Simulation summary

r2SCAN gives orthorhombic Nb14RuIr in #65 a Fermi-level DOS including spin-orbit effects of 0.84 per eV per atom and an atomisation energy per atom including spin-orbit effects of 6.52 eV/atom.
r2SCAN predicts that monoclinic Y6P2TeSe3 in #12 has a Fermi-level DOS including spin-orbit effects of 0.28 per eV per atom.
r2SCAN+rVV10 predicts that orthorhombic La3PtSe2 in #71 has a Fermi-level DOS including spin-orbit effects of 0.78 per eV per atom.
r2SCAN predicts that Hf5MoSi4 in P4/m has a Fermi-level DOS including spin-orbit effects of 0.38 per eV per atom.
r2SCAN+rVV10 gives monoclinic PtRh3Te8 in #12 a Fermi-level DOS including spin-orbit effects of 0.39 per eV per atom.
r2SCAN predicts that orthorhombic Ag13Au3 in #38 has a Fermi-level DOS including spin-orbit effects of 0.24 per eV per atom.
r2SCAN predicts that orthorhombic Sr2IrPtSn4 in #38 has a Fermi-level DOS including spin-orbit effects of 0.37 per eV per atom.
r2SCAN predicts that ScHfIrPt in F-43m has a Fermi-level DOS including spin-orbit effects of 0.67 per eV per atom and an atomisation energy per atom including spin-orbit effects of 6.46 eV/atom.
r2SCAN+rVV10 gives tetragonal CaZnBi2 in #129 a Fermi-level DOS including spin-orbit effects of 0.21 per eV per atom.
r2SCAN predicts that orthorhombic Ni4Sn in #74 has a Fermi-level DOS including spin-orbit effects of 0.83 per eV per atom.
r2SCAN predicts that rhombohedral Sc4MgCu2Au in #166 has a Fermi-level DOS including spin-orbit effects of 0.82 per eV per atom.
r2SCAN+rVV10 gives monoclinic BaSr2In2Sb4 in #12 a Fermi-level DOS including spin-orbit effects of 0.08 per eV per atom.
r2SCAN gives monoclinic CoPd4Pt3 in #12 a Fermi-level DOS including spin-orbit effects of 1.07 per eV per atom.
r2SCAN predicts that monoclinic NbV2Pt8 in #12 has a Fermi-level DOS including spin-orbit effects of 0.73 per eV per atom and an atomisation energy per atom including spin-orbit effects of 5.73 eV/atom.
r2SCAN gives YPdBi in P63mc a Fermi-level DOS including spin-orbit effects of 0.06 per eV per atom.
r2SCAN gives Au4Zn2AlSn in R-3m a Fermi-level DOS including spin-orbit effects of 0.32 per eV per atom.
r2SCAN predicts that V6Al2Sn in C2/m has a Fermi-level DOS including spin-orbit effects of 0.68 per eV per atom.
r2SCAN predicts that Sr2PuHfN4 in P2/m has a Fermi-level DOS including spin-orbit effects of 0.016 per eV per atom.
r2SCAN gives orthorhombic Y2RuIrAl in #44 a Fermi-level DOS including spin-orbit effects of 0.47 per eV per atom and an atomisation energy per atom including spin-orbit effects of 5.61 eV/atom.
r2SCAN gives orthorhombic MgPt4Cu3 in #51 a Fermi-level DOS including spin-orbit effects of 0.44 per eV per atom and an atomisation energy per atom including spin-orbit effects of 4.56 eV/atom.
r2SCAN gives tetragonal Ca2Pt7AlSi3 in #119 a Fermi-level DOS including spin-orbit effects of 0.23 per eV per atom and an atomisation energy per atom including spin-orbit effects of 5.39 eV/atom.
r2SCAN predicts that cubic V6PdPt in #200 has a Fermi-level DOS including spin-orbit effects of 0.99 per eV per atom.
r2SCAN+rVV10 gives monoclinic TiSbS4 in #10 a Fermi-level DOS including spin-orbit effects of 0.39 per eV per atom.
r2SCAN+rVV10 gives rhombohedral Hf3VTe8 in #166 a Fermi-level DOS including spin-orbit effects of 0.39 per eV per atom.
r2SCAN gives La2TiIr4Ge3 in P-4m2 a Fermi-level DOS including spin-orbit effects of 0.49 per eV per atom.
r2SCAN predicts that rhombohedral Pu2RhCu3 in #166 has a Fermi-level DOS including spin-orbit effects of 1.02 per eV per atom.
r2SCAN gives D019 Ni3Sn a Fermi-level DOS including spin-orbit effects of 0.51 per eV per atom.
r2SCAN predicts that monoclinic LiTl2IrO6 in #12 has a Fermi-level DOS including spin-orbit effects of 0.14 per eV per atom.
r2SCAN gives trigonal Li2Sr3Tl in #164 a Fermi-level DOS including spin-orbit effects of 0.74 per eV per atom.
r2SCAN gives hexagonal Zr6MnSb2 in #189 a Fermi-level DOS including spin-orbit effects of 0.57 per eV per atom.
r2SCAN predicts that orthorhombic PdPt3Ga2 in #26 has a Fermi-level DOS including spin-orbit effects of 0.43 per eV per atom.
r2SCAN+rVV10 predicts that monoclinic La4Bi2PSe in #10 has a Fermi-level DOS including spin-orbit effects of 0.33 per eV per atom.